Computed values

G0W0@ωB97X-D3(BJ)//ωB97X-D3(BJ) run on gaseous V(SH)4, name: tetrakis(sulfanyl)vanadium (remark: not checked against measurements) finished: electron binding energy of occupied level 7, numbered downward from the highest with degenerate levels taken together = 11.0 eV, electron binding energy of occupied level 8, numbered downward from the highest with degenerate levels taken together = 11.1 eV, electron binding energy of occupied level 9, numbered downward from the highest with degenerate levels taken together = 11.2 eV, electron binding energy of occupied level 10, numbered downward from the highest with degenerate levels taken together = 11.7 eV, electron binding energy of occupied level 11, numbered downward from the highest with degenerate levels taken together = 14.2 eV, electron binding energy of occupied level 12, numbered downward from the highest with degenerate levels taken together = 14.4 eV